compound & symmetry & case & theory & remark & formation energy [eV per atom] & experimental value \\
\hline
In$_2$C$_3$N$_6$ & R$\bar{3}$c & - & rev-vdW-DF2 & doubtful: it includes the strain energy of another functional's geometry & 0.00 & - \\
Sn$_2$GeSi & P$\bar{4}$m2 & - & DFT-PBEsol & - & 0.09 & - \\
In$_2$SeS & C2/m & atomically thin sheet, 1 layer & LAK & doubtful: it includes the strain energy of another functional's geometry & -0.68 & - \\
SnGeCr2Te6 & - & sheet & revTPSS & doubtful: it includes the strain energy of another functional's geometry & -0.16 & - \\
MoWSe$_2$Te$_2$ & Cm & - & DFT (LDA) & doubtful: it includes the strain energy of another functional's geometry & -0.42 & - \\
sulvanite-type Cu3TaSe4 & P-43m & - & rev-vdW-DF2 & doubtful: it includes the strain energy of another functional's geometry & -0.47 & - \\
L12 Pd$_3$Au & Pm$\bar{3}$m & - & PET-OMat-S (machine-learned potential) & - & -0.07 & - \\
cesium nickel trichloride & P6$_3$/mmc & - & DFT-PBE & - & -1.26 & - \\
GeSiO$_4$ & P2/c & - & DFT-r2SCAN & - & -2.34 & - \\
Lu6AlGaO12 & R-3 & - & SevenNet-l3i5 (machine-learned potential) & - & -3.38 & - \\
beta-SbO2 & C2/c & - & r²SCAN+rVV10 & - & -1.57 & Sb2O4 (phase not stated): formation enthalpy = -213 kcal/mol (298 K) \\
GaIn$_2$AsP$_2$ & Cc & - & DFT-r2SCAN & doubtful: it includes the strain energy of another functional's geometry & -0.41 & - \\